DFT results

We ran rev-vdW-DF2 on CCC on Ir(111) (remark: this method missed its lab check) and found that its ΔE_f [CH4(g)/H2(g) reference] is 5.52 eV.
We ran r2SCAN+rVV10//rev-vdW-DF2 on atomic H adsorbed on Ru(0001) precovered with 5.9 NH per nm² (1.02 nm² cell) (remark: the same calculation in rev-vdW-DF2 missed its lab check on clean surfaces) and found that its energy of formation from H2(g) is -0.60 eV and its adsorption energy difference from the bare surface (positive if weaker) is 0.13 eV.
When CH2OH adsorbed on the Rh(111) surface precovered with 6.0 × 10^14 CO/cm² (slab cell with a surface area of 1.01 nm²) is calculated with rev-vdW-DF2 (remark: this method missed its lab check on clean surfaces), the E_form (ref. CH4(g), H2O(g), H2(g)) is 0.63 eV and the adsorption energy difference from the bare surface (positive if weaker) is -0.28 eV.
We ran HISS on substitutional Cl at the O site in a-InGaZnO with In:Ga:Zn = 10:1:1 (O site initially coordinated by four In (2.15, 2.15, 2.21, 2.21 Å), Fermi level at the CBM, chemical potentials from ½Cl2 and ½O2) (remark: a learned potential made the glass; not checked against measurements; one site in one model) and found that its charged-state formation energy (q = +1) is 3.16 eV.
We ran r2SCAN meta-GGA on substitutional N at the O site in a-InGaZnO with In:Ga:Zn = 2:3:1 (on a threefold O site with Ga (1.81, 1.87 Å) and In (2.25 Å) neighbors in the defect-free host, Fermi energy at the conduction band edge, with respect to ½N2 and ½O2) (remark: a learned potential made the glass; not checked against measurements, and a related check on crystals missed; a single hole may be bound too weakly; one site in one model) and found that its charged-state formation energy (q = 0) is 4.65 eV.
When oxygen vacancy near the a-Al2O3/a-InGaZn4O7 interface (d = 0.1 Å from interface 1 into a-Al2O3, first shell 2 Al / 2 Zn, E_F = E_V (a-InGaZn4O7), μ ref. O2 molecule) is calculated with r2SCAN meta-GGA (remark: one site in one model; not checked against measurements), the ΔH_f (q = +1) is 3.85 eV.
When AlHF adsorbed on Al/Co-terminated CoAl(110) is calculated with RPBE//rev-vdW-DF2 (remark: the same calculation in rev-vdW-DF2 missed its lab check), the formation energy from bulk Al and gaseous HF is -2.94 eV.
We ran optB88-vdW//rev-vdW-DF2 on CH3N(CH)CH2 adsorbed on the (100) facet of RuAl with Al as the terminating layer (remark: the same calculation in rev-vdW-DF2 missed its lab check) and found that its E_form (ref. CH4(g), NH3(g), H2(g)) is 2.84 eV.